DFT results

Crystal, Space group, System, Method, Result
Rb2(CO2)2(C2O4), C2/m, -, HSE06, magnetic moment 0.0 Bohr magnetons per atom
HfTi2N, Cmmm, -, r²SCAN, D_calc 8.07 g/cm3; decomposition energy ΔE_d (compound minus competing phases) -24 meV atom⁻¹; cohesive energy of the solid 6.25 eV/atom; DOS at E_F 0.39 per eV per atom
CsLu(CO3)2, I-4m2, -, HSE06, static ε_r 7
NaInSnO4, Pnma, -, r²SCAN, magnetic moment 0.0 Bohr magnetons per atom
RbNbMoO6, P2, -, r²SCAN, magnetic moment 0.0 Bohr magnetons per atom
PdAu2O4, P4/m, -, r²SCAN, D_calc 8.61 g/cm3; cohesive energy of the solid 3.48 eV/atom
Li4HfTe2I4, P2/m, -, "r2SCAN, of the electrons alone", index of refraction 2.448; birefringence magnitude 0.687
Ra4PtSe3, Pm-3m, -, r2SCAN+rVV10, volume 38 A^3/atom
KSn3SbTe5, Cm, temperature: 300, "PET-OMAD, anharmonic (SCPH), static frequency at 300 K (on a structure that the potential relaxed and DFT didn't)", static frequency of the lowest-lying zone-centre optic mode at room temperature by SCPH with a machine-learning interatomic potential 26 1/cm
Zr4BSe3, P63/mmc, -, r²SCAN, volume 19 A^3/atom
RhPd3Be4, Im-3m, -, r²SCAN, "lowest principal value of ρ_e-ph at room temperature from the r2SCAN functional 4.45 μΩ-cm; ρ_max/ρ_min over crystal directions in r2SCAN 1; phonon contribution to the resistivity at 77 K (Ziman formula, r2SCAN meta-GGA) 0.42 μΩ-cm; r2SCAN phonon-limited TCR at room temperature 0.43 % per K; τ_Drude (300 K, r2SCAN) 30.0 fs; r2SCAN plasma frequency 6.06 eV"
SnPO3F, P21/c, -, HSE06, calculated VBM–CBM gap 4.5 eV
BaRhGe, P4/nmm, -, optB88-vdW, D_calc 6.26 g/cm3; DOS at E_F 0.91 per eV per atom
La3YSi4, Amm2, -, r²SCAN, magnetic moment 0.0 Bohr magnetons per atom
LuCu3Ga2, Cmmm, -, "a learned potential, which relaxed it where DFT didn't", relaxed volume (MLIP only) 15.18 A^3/atom; MLFF formation energy at the MLFF-optimized geometry -0.372 eV/atom; MLIP E_hull (MLIP-relaxed structure) 0.0 meV atom⁻¹
Rb2NbO2(AsO4), C2221, -, r²SCAN, E_f -2.2 eV/atom